DFT results

Ca₄Ni₅Si₁₀ (Immm) was studied in r2SCAN meta-GGA, where its net magnetic moment equals 0.00 μB per atom.

Within r2SCAN+U, Li₅Ni₁₃O₁₈ (C2/m) is found to have a net magnetic moment of 0.08 μB per atom.

Within r2SCAN meta-GGA, ZnCN₂ (R3̄m) is found to have a net magnetic moment of 0.00 μB per atom.

Within vdW-DF-cx, Pb₂TiO₄ (Imm2) is found to have a net magnetic moment of 0.00 μB per atom.